DFT results

monoclinic V2O3(OH)2 (space group C2/m), temperature: 300; Boltzmann equation in the hybrid HSE06+D3 (remark: without scattering by spins); mean phonon thermal conductivity at room temperature from Boltzmann transport with the HSE06 hybrid functional: 8.45 W/(m·K); LTC in the most thermally resistive direction at room temperature from the phonon Boltzmann equation at the HSE06 level: 3.70 W/(m·K); ratio of largest to smallest principal lattice thermal conductivity at room temperature from the phonon Boltzmann equation at the HSE06 level: 3.44